r2SCAN with HSE06's shift run on amorphous Al–Y–O–N (40.2 at.% Al, 3 at.% Y, 40.9 at.% O and 15.9 at.% N) (remark: a learned potential made the glass) finished: calculated Tauc gap energy ET = 4.56 eV, refractive index (633 nm) = 1.827
r2SCAN with HSE06's shift run on non-crystalline Si32Te68 (remark: a learned potential made the glass; this method failed a lab check: Tauc gap, between like materials) finished: calculated Tauc gap energy ET = 1.19 eV
r2SCAN with HSE06's shift run on non-crystalline 73.2ZrO2·9.3Al2O3·17.5BaO (remark: a learned potential made the glass) finished: calculated Tauc gap energy ET = 5.30 eV, refractive index (633 nm) = 2.020
r2SCAN with HSE06's shift run on non-crystalline Ge50As17Se24S9 (remark: a learned potential made the glass; this method failed a lab check: Tauc gap, between like materials) finished: calculated Tauc gap energy ET = 0.545 eV
r2SCAN with HSE06's shift run on non-crystalline 84.4HfO2·11.5TiO2·4.2La2O3 (remark: a learned potential made the glass) finished: calculated Tauc gap energy ET = 4.42 eV, refractive index (633 nm) = 2.099
r2SCAN with HSE06's shift run on non-crystalline Ag24As25Se51 (remark: a learned potential made the glass; this method failed a lab check: Tauc gap, between like materials) finished: calculated Tauc gap energy ET = 0.998 eV
r2SCAN with HSE06's shift run on amorphous Nb51Si49 oxide (remark: a learned potential made the glass) finished: calculated Tauc gap energy ET = 4.56 eV, refractive index (633 nm) = 1.773
r2SCAN with HSE06's shift run on non-crystalline Hf0.75Zr0.19Al0.06O1.133N0.558 (remark: a learned potential made the glass) finished: calculated Tauc gap energy ET = 3.59 eV, refractive index (633 nm) = 2.354